Simulation summary

1. H/Si(100)-(2×1) at 1 ML coverage (one H on each dimerized Si), band of the Si-H stretch of SiH bonded to three Si (2 modes per cell) at the reacting site before the step Si-H* + SiMe3Cl → Si-SiMe3* + HCl, cell area 1.2 nm²: DFT (PBEsol) (remark: not checked against measurements) out-of-plane IR intensity per cell 28 km/mol
2. SiO$_{2}$(101) (α-cristobalite, 4.9 single silanols/nm²), band of the Si-O stretch of OH bonded to Si (mixed with the motion of the slab's own bonds; the higher in wavenumber of 2 such; one mode per cell) at the reacting site after the step O-H* + SiMe2(NMe2)2 → O-SiMe(NMe2)2* + CH4, cell area 1.6 nm²: rev-vdW-DF2 (remark: not checked against measurements; the product may have lower forms) out-of-plane IR intensity per cell 45 km/mol